Calculated properties

Calculations on the (100) surface of SrCuGaN (space group P4/nmm) (15.0 Å film) with HSE06 yield a density of states within about 0.2 eV of the Fermi energy of 0.256 states/eV per atom.

With HISS, we obtain for tetragonal BaMgAg2In (space group I-4m2) a density of states within about 0.2 eV of the Fermi energy of 0.447 states/eV per atom.

Calculations on a (11-20) film of SrMgZn2Ge2 (about 9 Å thick (on the ordered crystal's own axes), with In for the outermost Zn) with LDA (remark: doubtful) yield a density of states within about 0.2 eV of the Fermi energy of 0.443 states/eV per atom.

Calculations on a (110)-oriented film of CoPt2Cu (about 8 Å thick, with Al for the outermost Co) with PBEsol yield a density of states within about 0.2 eV of the Fermi energy of 0.809 states/eV per atom, a spin polarization near the Fermi level of -39.29 % and a maximum atom-resolved spin moment of 1.965 Bohr magnetons.

With HSE06, we obtain for a monoclinic FePdNi4(110) slab (space group C2/m) (9.6 Å film) (remark: doubtful: the cells may be in different spin or electronic states, so their differences needn't come from the stated change) a density of states within about 0.2 eV of the Fermi energy of 0.222 states/eV per atom, a spin polarization near the Fermi level of -23.44 % and a maximum atom-resolved spin moment of 3.493 Bohr magnetons.

Calculations on a tetragonal BaAuNiSn2(100) slab (space group P4/nmm) (7.0 Å film) with PBEsol yield a density of states within about 0.2 eV of the Fermi energy of 0.732 states/eV per atom.

Calculations on a (100) film of YNi2Zn4 (about 10 Å thick (on the ordered crystal's own axes), with Mg for the outermost Zn) with PBEsol yield a density of states within about 0.2 eV of the Fermi energy of 0.700 states/eV per atom.

Calculations on a (001) film of CaInF6 (about 13 Å thick) with LDA yield a density of states within about 0.2 eV of the Fermi energy of 1.899 states/eV per atom.

With r2SCAN, we obtain for a rhombohedral Mn3Ga4(10-11) slab (space group R-3m) (10.6 Å film) a density of states within about 0.2 eV of the Fermi energy of 0.486 states/eV per atom, a spin polarization near the Fermi level of -25.73 % and a maximum atom-resolved spin moment of 4.001 Bohr magnetons.

Calculations on the (100) surface of RuB2 (space group Pmmn) (10.0 Å film) with PBEsol yield a density of states within about 0.2 eV of the Fermi energy of 0.282 states/eV per atom.

With BEEF-vdW, we obtain for the (10-11) surface of hexagonal In (indium) (space group P6_3/m) (8.2 Å film) a density of states within about 0.2 eV of the Fermi energy of 0.421 states/eV per atom.

Calculations on a tetragonal TaPd2(001) slab (space group I4/mmm) (4.2 Å film) with optPBE-vdW yield a density of states within about 0.2 eV of the Fermi energy of 1.380 states/eV per atom.

With HSE06, we obtain for a (100)-oriented film of CaMgGa2Al (about 11 Å thick, with In for the outermost Al) a density of states within about 0.2 eV of the Fermi energy of 0.327 states/eV per atom.

With AM05, we obtain for a (110)-oriented film of Co2Pt (about 7 Å thick ({100} on the underlying cubic axes), with Ni for the outermost Co) a density of states within about 0.2 eV of the Fermi energy of 1.353 states/eV per atom, a spin polarization near the Fermi level of -57.62 % and a maximum atom-resolved spin moment of 1.772 Bohr magnetons.

With HSE06, we obtain for the (110) surface of TiPdZnAl (space group F-43m) (4.4 Å film) a density of states within about 0.2 eV of the Fermi energy of 0.774 states/eV per atom.

Calculations on a tetragonal LaNi2BiSb(100) slab (space group P4/nmm) (6.8 Å film) with r2SCAN yield a density of states within about 0.2 eV of the Fermi energy of 0.728 states/eV per atom.

Calculations on tetragonal Ta2WC3 (space group I4/mmm) with MVS yield a density of states within about 0.2 eV of the Fermi energy of 0.361 states/eV per atom.

Calculations on the (100) surface of V5Ge (space group Cmmm) (10.3 Å film) with r2SCAN yield a density of states within about 0.2 eV of the Fermi energy of 0.992 states/eV per atom.

Calculations on a (110) film of Ti3Fe2Pd (about 8 Å thick (on the ordered crystal's own axes), with Co for the outermost Fe) with PBEsol yield a density of states within about 0.2 eV of the Fermi energy of 0.837 states/eV per atom.

With r2SCAN, we obtain for rhombohedral Fe5Pt (space group R-3m) (remark: not the ground state) a density of states within about 0.2 eV of the Fermi energy of 0.673 states/eV per atom, a spin polarization near the Fermi level of -49.46 % and a maximum atom-resolved spin moment of 3.232 Bohr magnetons.

With HSE06, we obtain for a trigonal NiPt(11-20) slab (space group P3m1) (6.7 Å film) a density of states within about 0.2 eV of the Fermi energy of 0.272 states/eV per atom, a spin polarization near the Fermi level of 17.87 % and a maximum atom-resolved spin moment of 1.436 Bohr magnetons.

Calculations on a trigonal RhPd2In6(11-20) slab (space group P-3m1) (6.7 Å film) with PBEsol (remark: doubtful) yield a density of states within about 0.2 eV of the Fermi energy of 0.524 states/eV per atom.

Calculations on the (100) surface of SrPt2GaGe (space group P4/nmm) (6.5 Å film) with PBEsol (remark: doubtful) yield a density of states within about 0.2 eV of the Fermi energy of 0.422 states/eV per atom.

With r2SCAN+D3(BJ)-ATM, we obtain for an orthorhombic TiRu3P2(010) slab (space group Pmc2_1) (13.6 Å film) a density of states within about 0.2 eV of the Fermi energy of 0.432 states/eV per atom.